Task: estimate the MACE-MPA-0 (machine-learned potential) result for Cr2Mn3Al (P4/mmm) (+1.5% biaxial strain in the (001) plane).
Answer: lowest zone-center optical phonon frequency (negative if imaginary) 118.0 cm-1

Q: What does r2SCAN give for CdHgSeTe (Pm) (+0.8% uniaxial strain along [001])?
A: The strain energy per atom is 0.253 meV/atom and the uniaxial stress (tension positive) is 0.315 GPa.

Task: estimate the r²SCAN+SOC result for YHf2Al6 (P6/mmm).
Answer: density of states within about 0.2 eV of the Fermi energy 0.314 states/eV per atom

Task: estimate the PBEsol result for Zr3NbC2N2 (P-6m2).
Answer: room-temperature resistivity 36.6 micro-ohm cm

Task: estimate the HSE06 result for HfTaGaC (P-3m1) (-1% biaxial strain in the (11-20) plane).
Answer: atomic volume 14.9 Å³ per atom

Task: estimate the r2SCAN result for V2TaCrNb2C6 (C2) (remark: not the ground state; doubtful).
Answer: atomic volume 10.2 Å³ per atom

Task: estimate the PET-OMAD-S (machine-learned potential) result for Pd9Al2Sn (P-3m1).
Answer: K_0 173 GPa

Task: estimate the LDA result for KSr2AsO (P4/mmm).
Answer: atomic volume 23.6 Å³ per atom